DFT results

Compound	Symmetry	System	Functional	Remark	Result
In3Ga2As4Sb	#160	-	DFT (PBEsol)	-	average volume per atom 27.2 Å3/atom
LaYCuZn	F-43m	-	DFT (PBEsol)	-	softest optical mode frequency at q = 0 (negative if unstable) 70.83 1/cm
Sr4Zn	#87	-	optB88-vdW	-	E_form -0.10 eV atom⁻¹
HgB2C8N8	#164	+3% biaxial strain in the (0001) plane	HSE06+D3	-	softest optical mode frequency at q = 0 (negative if unstable) 51.14 1/cm
CdPb3Se3Te	R3m	-	DFT (PBEsol)	without LO-TO splitting	maximum zone-center phonon frequency (no LO-TO splitting) 180 1/cm
SnSi5C6	P3m1	-1.6% biaxial strain in the (0001) plane	DFT (PBEsol)	-	softest optical mode frequency at q = 0 (negative if unstable) 91.33 1/cm; isotropic average of the lattice thermal conductivity tensor at 300 K 174.2 W m-1 K-1; κ_L perpendicular to c at 300 K 227.9 W m-1 K-1; direction-averaged lattice contribution to the thermal conductivity at 300 K with every element isotopically pure 216.9 W m-1 K-1
BaCdOPo	#186	+2.25% biaxial strain in the (10-10) plane	HSE06 hybrid DFT	-	calculated minimum direct band gap 1.280 eV
Te4As3PSe2	#8	-	PET-OMAD-S+D3(BJ) (machine-learned potential)	-	average volume per atom 23.6 Å3/atom